First-principles data

MgNiPd2 (P4/mmm) | r²SCAN | absorption of a small sphere in water (400 to 700 nm): 19 μm²/μm³ | absorption of a small sphere in water (700 to 1350 nm): 3.6 μm²/μm³
Ti2MnCu (P4/mmm) | r²SCAN | absorption of a small sphere in water (400 to 700 nm): 17 μm²/μm³ | absorption of a small sphere in water (700 to 1350 nm): 5.8 μm²/μm³
HfPdAu4 (C2/m) | r²SCAN | absorption of a small sphere in water (400 to 700 nm): 14 μm²/μm³ | absorption of a small sphere in water (700 to 1350 nm): 4.5 μm²/μm³
CuAu6Zn (P4/mmm) | r²SCAN | absorption of a small sphere in water (400 to 700 nm): 28 μm²/μm³ | absorption of a small sphere in water (700 to 1350 nm): 1.4 μm²/μm³
PuRu3C (Pm-3m) | r²SCAN | absorption of a small sphere in water (400 to 700 nm): 9.9 μm²/μm³ | absorption of a small sphere in water (700 to 1350 nm): 5.3 μm²/μm³
Rb4AcPa3O12 (Im-3m) | r²SCAN | absorption of a small sphere in water (400 to 700 nm): 3.0 μm²/μm³ | absorption of a small sphere in water (700 to 1350 nm): 22 μm²/μm³
SrYPt2Ga2 (P-3m1) | r²SCAN | absorption of a small sphere in water (400 to 700 nm): 29 μm²/μm³ | absorption of a small sphere in water (700 to 1350 nm): 4.9 μm²/μm³
Mg3Pd4Ga4 (Immm) | r²SCAN | absorption of a small sphere in water (400 to 700 nm): 20 μm²/μm³ | absorption of a small sphere in water (700 to 1350 nm): 2.8 μm²/μm³
Sr3LaMg4 (P4/mmm) | r²SCAN | absorption of a small sphere in water (400 to 700 nm): 30 μm²/μm³ | absorption of a small sphere in water (700 to 1350 nm): 8.2 μm²/μm³
Ca2NiSi2 (C2/m) | r²SCAN | absorption of a small sphere in water (400 to 700 nm): 21 μm²/μm³ | absorption of a small sphere in water (700 to 1350 nm): 8.6 μm²/μm³
skutterudite YOs4P12 | r²SCAN | absorption of a small sphere in water (400 to 700 nm): 6.6 μm²/μm³ | absorption of a small sphere in water (700 to 1350 nm): 1.8 μm²/μm³
Ca7Ag2Au2 (Imm2) | r²SCAN | absorption of a small sphere in water (400 to 700 nm): 55 μm²/μm³ | absorption of a small sphere in water (700 to 1350 nm): 5.0 μm²/μm³
Sc3ZrBi4 (Cmmm) | r2SCAN+rVV10 | absorption of a small sphere in water (400 to 700 nm): 11 μm²/μm³ | absorption of a small sphere in water (700 to 1350 nm): 5.0 μm²/μm³
LiCu6Al6 (Immm) | r²SCAN | absorption of a small sphere in water (400 to 700 nm): 12 μm²/μm³ | absorption of a small sphere in water (700 to 1350 nm): 3.2 μm²/μm³
GaHfSe (P4/nmm) | r²SCAN | absorption of a small sphere in water (400 to 700 nm): 14 μm²/μm³ | absorption of a small sphere in water (700 to 1350 nm): 9.1 μm²/μm³
Bi5Se5S2 (C2/m) | r2SCAN+rVV10 | absorption of a small sphere in water (400 to 700 nm): 6.9 μm²/μm³ | absorption of a small sphere in water (700 to 1350 nm): 3.8 μm²/μm³
LaZn5 (Cmmm) | r²SCAN | absorption of a small sphere in water (400 to 700 nm): 13 μm²/μm³ | absorption of a small sphere in water (700 to 1350 nm): 3.2 μm²/μm³
BaLaTe2 (P63/mmc) | r2SCAN+rVV10 | absorption of a small sphere in water (400 to 700 nm): 5.7 μm²/μm³ | absorption of a small sphere in water (700 to 1350 nm): 20 μm²/μm³
Hf2NbRh (P4/mmm) | r²SCAN | absorption of a small sphere in water (400 to 700 nm): 15 μm²/μm³ | absorption of a small sphere in water (700 to 1350 nm): 3.9 μm²/μm³
La4Ir2S (C2/m) | r²SCAN | absorption of a small sphere in water (400 to 700 nm): 12 μm²/μm³ | absorption of a small sphere in water (700 to 1350 nm): 9.7 μm²/μm³
ZrIrSi (P-62m) | r²SCAN | absorption of a small sphere in water (400 to 700 nm): 10 μm²/μm³ | absorption of a small sphere in water (700 to 1350 nm): 4.1 μm²/μm³
AgAu5In2 (Pbam) | r²SCAN | absorption of a small sphere in water (400 to 700 nm): 23 μm²/μm³ | absorption of a small sphere in water (700 to 1350 nm): 2.4 μm²/μm³
Pd2PtAg2Au2 (C2/m) | r²SCAN | absorption of a small sphere in water (400 to 700 nm): 19 μm²/μm³ | absorption of a small sphere in water (700 to 1350 nm): 4.0 μm²/μm³
La3Ni3Ga (Cmcm) | r²SCAN | absorption of a small sphere in water (400 to 700 nm): 15 μm²/μm³ | absorption of a small sphere in water (700 to 1350 nm): 4.7 μm²/μm³
Ni5Zn2AlB2 (P4/mbm) | r²SCAN | absorption of a small sphere in water (400 to 700 nm): 25 μm²/μm³ | absorption of a small sphere in water (700 to 1350 nm): 5.1 μm²/μm³
Sc3Rh2Si3 (Cmcm) | r²SCAN | absorption of a small sphere in water (400 to 700 nm): 15 μm²/μm³ | absorption of a small sphere in water (700 to 1350 nm): 5.3 μm²/μm³
Sr4Ca4Mg (I4/mmm) | r²SCAN | absorption of a small sphere in water (400 to 700 nm): 70 μm²/μm³ | absorption of a small sphere in water (700 to 1350 nm): 6.7 μm²/μm³
Ca4Pd3Au (P4/mmm) | r²SCAN | absorption of a small sphere in water (400 to 700 nm): 37 μm²/μm³ | absorption of a small sphere in water (700 to 1350 nm): 3.7 μm²/μm³
Y2Cu3Zn5 (P-4m2) | r²SCAN | absorption of a small sphere in water (400 to 700 nm): 29 μm²/μm³ | absorption of a small sphere in water (700 to 1350 nm): 2.5 μm²/μm³
Ta2Pd4Pt (C2/m) | r²SCAN | absorption of a small sphere in water (400 to 700 nm): 7.5 μm²/μm³ | absorption of a small sphere in water (700 to 1350 nm): 3.9 μm²/μm³
Pt3Ge2Si2 (C2/m) | r²SCAN | absorption of a small sphere in water (400 to 700 nm): 15 μm²/μm³ | absorption of a small sphere in water (700 to 1350 nm): 5.4 μm²/μm³
ScPd2Al (P63/mmc) | r²SCAN | absorption of a small sphere in water (400 to 700 nm): 21 μm²/μm³ | absorption of a small sphere in water (700 to 1350 nm): 6.0 μm²/μm³